Computed values

formula; symmetry; system; method; mean NN distance [Å]; geometric slab thickness excluding atomic radii [Å]; shortest nearest-neighbor distance [Å]
LaBS3; P21/m; (100) surface, 10.0 Å film; HSE06; 2.017; 8.495; 1.790
FeCoNi; Pnma, #62; (001) surface plane, 14.9 Å film; PBEsol; 2.407; 13.43; 2.347
NbW2Ge2Si4; I4mm, #107; (110) surface plane, 4.6 Å film; r2SCAN; 2.523; 3.186; 2.477
Mo2AlC; R3m, #160; (11-20) surface plane, 9.0 Å film; r2SCAN; 2.212; 7.810; 1.984